crystal & symmetry & system & theory & result & measured \\
\hline
Mo$_7$Ta$_{10}$S$_2$ & I4/mmm, tetragonal & - & r²SCAN+rVV10 & magnetic moment 0.0 μB per atom & - \\
LiMg2Hf4B12H & R3m & - & DFT (r2SCAN) & computed band gap 0.0 eV & - \\
CuPd$_2$ & Immm, orthorhombic & - & DFT (r2SCAN) & shear modulus 50 GPa; Young's modulus 137 GPa & - \\
MgCu$_2$Cs$_2$I$_3$Br$_3$(103) slab & P2$_1$/m, monoclinic & - & r²SCAN+rVV10 & surface energy 0.2 J/m² & - \\
KAlTe2 & C2/c & - & r²SCAN+rVV10 & formation energy -0.9 eV per atom & - \\
aluminium monotelluride (AlTe) & C2/m, monoclinic & - & DD-RSH-CAM with spin-orbit coupling & computed band gap 2.3 eV & - \\
Ta$_4$TiN$_3$ & R-3m, rhombohedral & - & DFT (r2SCAN) & density 13.63 g/cm³; energy above competing phases 84 meV/atom; cohesive energy 7.54 eV/atom; states at Fermi level 0.48 per eV per atom & - \\
Ti$_2$PaLaN$_4$(001) slab & Pmmn, orthorhombic & - & DFT (r2SCAN) & work function 1.6 eV & - \\
Ta$_2$Cs$_3$As$_4$O$_{12}$Cl & C2/m, monoclinic & substitutional Ge on the As site (GeAs) & the study of a defect (r²SCAN, against HSE06's band edges) & dopant's formation energy in mid-gap 1.15 eV & - \\
zincblende ruthenium monocarbide & - & - & DFT (r2SCAN) & shear modulus 75 GPa; Young's modulus 205 GPa & - \\
Ta$_4$Cu$_2$O$_{11}$(111) slab & C2/c, monoclinic & - & DFT (r2SCAN) & surface energy 1.2 J/m² & - \\
zinc(II) sulfate (ZnSO$_4$) & Pna2$_1$, orthorhombic & - & DFT (r2SCAN) & electronic permittivity by r2SCAN 2.72 & - \\
ferrous tantalate (FeTa$_2$O$_6$) & P4$_2$/mnm, tetragonal & - & r²SCAN+U & magnetic moment 0.0 μB per atom & - \\
barium disilicate (BaSi$_2$O$_5$) & P2$_1$/c, monoclinic & - & DFT (r2SCAN) & formation energy -3.0 eV per atom & BaSi2O5 (Pnma): formation enthalpy = -585.5 kcal/mol (298 K) \\
V$_2$O$_5$·3H$_2$O & P1, triclinic & - & r²SCAN+rVV10 & volume 10 Å³ per atom & - \\
Ga$_4$Zr & P4/mmm, tetragonal & spin polarisation off & DFT (r2SCAN) & density 6.97 g/cm³; cohesive energy 3.79 eV/atom; states at Fermi level 0.328 per eV per atom & - \\